Computed values

When the 193Ir Mössbauer resonance in potassium lithium iridium hydride K<sub>2</sub>LiIrH<sub>6</sub> (No. 164) is calculated with r2SCAN, the isomer shift (IS) at the Ir site relative to Ir metal is 0.22 mm/s.
When the sodium thallium cadmium chloride Na<sub>3</sub>Tl<sub>3</sub>CdCl<sub>8</sub> (No. 166) is calculated with r²SCAN+rVV10, the effective mass of electrons is 0.62 mₑ.
When the magnesium cobalt manganese sulfide Mg<sub>2</sub>Co<sub>3</sub>MnS<sub>8</sub> (No. 166) is calculated with HSE06, the calculated energy gap for one spin direction is 1.96 eV.
We ran r²SCAN+U on WOF<sub>3</sub> (No. 19) and found that its energy separation to the next valence band of the same spin is 0.00 eV.